DFT results

Ra2PI (space group No. 166) was studied in r2SCAN+rVV10, where its net spin moment equals 0.00 Bohr magnetons per atom. Within r2SCAN+rVV10, CsRbSc2Br6 (space group No. 187) is found to have a heat of formation of -1.91 eV atom⁻¹.